{"compound": "ordered In0.25Al0.75P", "space_group": "P-43m", "system": "Ta_i center, ordered alloy, at the chemical-potential limit that minimizes the defect formation energy, μ_Ta = -1.29 eV referenced to the element", "method": "r2SCAN with HSE06 band edges", "remark": "a lower state may be missing; the defect may not keep this charge in a larger cell; an unsure finite-size correction; not checked against measurements", "formation energy at the VBM for charge state +5 [eV]": 2.04}